Calculated properties

crystal & symmetry & case & functional & remark & substitution energy [eV] \\
\hline
Mg$_4$Pd$_3$ & R$\bar{3}$ & Li incorporated on the Pd sublattice (Li$_\text{Pd}$), substitution level 1/12 & r²SCAN & - & 1.1 \\
Li$_3$AlGa$_2$O$_6$ & C2/m & Zn incorporated on the Li sublattice (Zn$_\text{Li}$) (site 2 of 2), substitution level 1/12 & HSE06 & doubtful: it includes the strain energy of another functional's geometry & 5.2 \\
HfTa$_3$C$_3$ & R3m & Nb incorporated on the Ta sublattice (Nb$_\text{Ta}$) (site 3 of 3), substitution level 1/12 & PBEsol & - & 0.1 \\
ZrTaIr$_2$Si$_2$ & P2$_1$/m & Sc incorporated on the Ta sublattice (Sc$_\text{Ta}$), substitution level 1/4 & PBEsol & - & -0.9 \\
Mg$_8$LaSb$_6$ & R$\bar{3}$ & Bi incorporated on the Sb sublattice (Bi$_\text{Sb}$), substitution level 1/12 & r²SCAN & - & 0.5 \\
CaAl2SiO6 & Cc & Cd substituting for Al (4-fold site), 1 in 8 & MS0 & doubtful: it includes the strain energy of another functional's geometry & 8.5 \\
Rb2MgCdF6 & P4/mmm & Zn substituting for Cd, 1 in 4 & r²SCAN+D3(BJ)-ATM & - & -0.6 \\
Mg$_9$Si$_5$ & P6$_3$/m & Mn incorporated on the Si sublattice (Mn$_\text{Si}$) (site 3 of 3), substitution level 1/10 & r²SCAN+rVV10 & doubtful: it includes the strain energy of another functional's geometry & 2.2 \\
BaScCuSe$_3$ & Cmcm & I incorporated on the Se sublattice (I$_\text{Se}$) (4-fold site), substitution level 1/18 & PET-OMAD-S (machine-learned potential) & - & 1.2 \\
Hf$_3$Zr$_2$Ge$_3$ & P6$_3$/mcm & Ga incorporated on the Ge sublattice (Ga$_\text{Ge}$), substitution level 1/12 & rev-vdW-DF2 & doubtful: it includes the strain energy of another functional's geometry & 0.5 \\
WNiAl2 & Fm-3m & Cu substituting for Ni, 1 in 8 & r²SCAN & - & 0.6 \\
perovskite zinc metagermanate & Pnma & Si incorporated on the Ge sublattice (Si$_\text{Ge}$), substitution level 1/8 & HSE06 & doubtful: it includes the strain energy of another functional's geometry & -2.8 \\